We ran hybrid DFT (HSE06) on selenium on the zinc site (SeZn) in rhombohedral CdZn4Se5 [R3m] (Wyckoff position 3a (0, 0, 0.8)) (remark: further charges may be stable) and found that its ε(0/+1) − Ev is 0.28 eV, its donor ionization energy (0/+1) is 1.63 eV, its ε(-2/0) − Ev is 1.65 eV and its Ec − ε(-2/0) is 0.26 eV. When the cubic SrVO3 (2 1 1) surface [Pm-3m] (terminated by half a plane of O, with SrVO beneath) is calculated with DFT (r2SCAN), the azimuthally averaged tensile surface stress is -0.5 N/m. When monoclinic dibarium trisilicate [P2_1/c] is calculated with r2SCAN with HSE06 band edges (remark: only lower bounds), the Fermi-level limit for hole doping measured upward from the top of the valence band is 0.84 eV. When Mg on Zr's site next to Sr on Zr's site in monoclinic ZrO2 [P21/c] is calculated with DFT (r2SCAN) (remark: the host may rearrange around Mg_Zr–Sr_Zr(-2)), the metastable ε(-2/-1) − Ev is 0.44 eV and the metastable ε(-3/-2) − Ev is 1.41 eV.